DFT results

formula, symmetry, method, remark, highest phonon wavenumber at q = 0 (without LO–TO splitting) [cm⁻¹]
C1 Pb1 Y2, No. 194, GGA-PBEsol, without LO-TO splitting, 488